DFT results

According to PBEsol on r²SCAN+rVV10 geometries, a Pca2_1 HfO$_{2}$ (111) slab in vacuum (3 cation layers) (polar axis c, 1×2 cell, with 1 × (O²⁻ added on the positive face and O²⁻ taken off on the negative face) per 90 Å² cell) (remark: not checked against measurements) has an E$_{surf}$ (mean of both faces) of 1.3 J/m2, an excess energy over the monoclinic bulk crystal (space group P21/c) of 689.7 meV per cation, an energy of the parent bulk crystal relative to the bulk monoclinic (P21/c) phase of 60.0 meV per cation, an energy change relative to the bare film per pair of surface charges added (negative = favorable) of 0.023 eV and a vacuum-level shift on going from the negatively to the positively polarised face of 0.19 eV.
According to r²SCAN on r²SCAN+rVV10 geometries, a free-standing (101) film of 6 cation layers cut from rutile (P42/mnm) TiO2 (2×1 cell, with 1 NH3 taken up on each face per 50 Å² cell) (remark: not checked against measurements) has an E$_{surf}$ (mean of both faces, relative to the crystal and free NH3 at 0 K) of 0.8 J/m2 and an average adsorption energy E$_{ads}$ per NH$_{3}$ molecule, referenced to the clean slab (negative if favourable) of -1.366 eV.
At the one-shot HSE06 on r²SCAN+rVV10 orbitals and geometries level, an isolated slab with 8 metal-atom layers built from bulk antipolar Pbca Hf$_{0.5}$Zr$_{0.5}$O$_{2}$ in the (210) orientation (indexed on a 10.0 × 5.2 × 5.1 Å cell, Hf and Zr in alternate planes, bare) (remark: not checked against measurements) shows an E$_{surf}$ (mean of both faces) of 1.6 J/m2, an excess energy over the monoclinic bulk crystal (space group P21/c) of 506.8 meV per cation and an energy of the parent bulk crystal relative to the bulk monoclinic (P21/c) phase of 55.1 meV per cation.
At the r²SCAN on r²SCAN+rVV10 geometries level, a t-ZrO$_{2}$ (101) slab in vacuum (P42/nmc, 5 cation layers) (indexed on a 3.6 × 3.6 × 5.2 Å cell, 1×2 cell, bare) (remark: not checked against measurements) shows an E$_{surf}$ (mean of both faces) of 1.2 J/m2, an excess energy over the monoclinic bulk crystal (space group P21/c) of 424.4 meV per cation, an energy of the parent bulk crystal relative to the bulk monoclinic (P21/c) phase of 79.8 meV per cation and an unsigned vacuum potential jump ΔV$_{vac}$ between opposite faces of 0.00 eV.